Computed values

Formula & Symmetry & Case & Functional & Remark & Substitution energy [eV] \\
\hline
TlMg2Ba & Fm-3m & Tl-site Zn (Zn_Tl), site fraction 1/8 & DFT (PBE) & doubtful: it includes the strain energy of another functional's geometry & 0.59 \\
PtIr7 & P-1 & Pt-site Ga (Ga_Pt), site fraction 1/4 & SevenNet-l3i5 (machine-learned potential) & - & -0.95 \\